CsRbIn₂O₂ (space group Cm) / DFT (LDA) / directionally averaged hole effective mass (harmonic mean) 0.950 mₑ / Voigt–Reuss–Hill shear modulus 15.76 GPa / E_VRH 40.12 GPa / VRH Poisson's ratio 0.273 / polycrystalline longitudinal sound velocity 3.044 km s⁻¹
Pt₃Cu(10-10) surface (space group R-3m), film thickness 4.7 Å / DFT (r2SCAN) / work function φ 5.66 eV
MgPtNiAl(110) surface (space group F-43m), film thickness 4.3 Å / r2SCAN+rVV10 (remark: doubtful) / near-Fermi-level density of states (DOS, window half-width ≈ 0.2 eV) 0.532 states/eV per atom
ScAgF₄ (space group P2₁/c) / DFT (PBEsol) / minimum optical phonon frequency ω_min at the Γ point (imaginary modes negative) 21.70 cm^-1
YWN₃(010) surface (space group Pmc2₁), film thickness 17.7 Å / hybrid DFT (HSE06) / ionisation energy 5.47 eV
SbSeCl (space group P3m1), 2D sheet, 1-layer-thick film / HSE12 / theoretical E_gap 2.18 eV
Ag7In6 (space group R-3m), (10-11) surface, 4.8 Å film / DFT (PBEsol) / work function φ 4.22 eV
SrCu₂O₂ (space group Fddd), gallium atom occupying a copper lattice site, sublattice concentration 1/12 / hybrid DFT (HSE06) (remark: doubtful: it includes the strain energy of another functional's geometry) / substitutional energy 0.38 eV
RbCrSe₂ (space group R3m) / DFT (r2SCAN) / maximum spin magnetic moment on a single atom 3.212 μB
RhPt₂Bi₄, (001)-oriented film, roughly 12 angstroms thick, using the ordered phase's crystallographic axes, outermost bismuth atoms replaced by tin / DFT (r2SCAN) / work function φ 4.41 eV
Na₄HF₃ (space group Pm-3m), calcium atom occupying a sodium lattice site (next to 4 F and 2 H), sublattice concentration 1/16 / hybrid DFT (HSE06) (remark: doubtful) / M_tot per cell 0.250 μB / maximum spin magnetic moment on a single atom 0.015 μB
Ti₃SiCN (space group P-3m1), oxygen atom occupying a carbon lattice site, sublattice concentration 1/8 / SevenNet-l3i5 (machine-learned potential) / substitutional energy -2.98 eV
ZnReF₆(11-20) surface (space group R-3), film thickness 5.2 Å / DFT (PBEsol) / surface energy σ 0.69 J/m2
La₃Cu₄P₄ (space group Immm), neutral phosphorus vacancy (5-fold site), cell size N_atoms = 33 / DFT (r2SCAN) / near-Fermi-level density of states (DOS, window half-width ≈ 0.4 eV) 0.405 states/eV per atom
Ti₄NiGe₃(101) surface (space group I4/mcm), film thickness 11.0 Å / hybrid DFT (HSE06) / near-Fermi-level density of states (DOS, window half-width ≈ 0.2 eV) 0.374 states/eV per atom / spin polarisation near the Fermi level 6.33 % / maximum spin magnetic moment on a single atom 1.182 μB
In₃Ga₂P₃Sb₂(010) surface (space group Cm), film thickness 8.4 Å / HISS (remark: doubtful: it includes the strain energy of another functional's geometry) / surface energy σ 0.59 J/m2